| Compound | System | Functional | Remark | Result |
|---|---|---|---|---|
| bilayer of MoSiGeN4 (N-Ge-N-Mo-N-Si-N from the bottom) on WSi2N4 in AbBcBbA CbBaBbC stacking | anion positions in capital letters, lowest plane first, strained to remove the lattice mismatch | r²SCAN+rVV10 | not checked against measurements | relative stacking energy, referenced to AbBcBbA BaAcAaB 39.15 meV per unit cell; d_int (distance between the layers' facing atomic planes) 3.036 angstrom; ΔV (top vacuum − bottom vacuum) 555.2 mV; interlayer shear mode (SM) frequency for rigid layers 9.8 cm^-1; LB mode frequency (rigid-layer approximation) 27.9 cm^-1; interlayer electron transfer (bottom to top) 0.62 ×10¹² cm⁻² |
| a bilayer of MoSiGeN4 (N-Si-N-Mo-N-Ge-N from the bottom) on MoSi2N4 in AbBcBbA AcCbCcA stacking | sites lettered from the bottom, anions in capitals, strained to a common lattice | DFT-LDA | not checked against measurements | relative stacking energy, referenced to AbBcBbA BaAcAaB 66.21 meV per unit cell; d_int (distance between the layers' facing atomic planes) 3.621 angstrom; ΔV (top vacuum − bottom vacuum) -567.9 mV |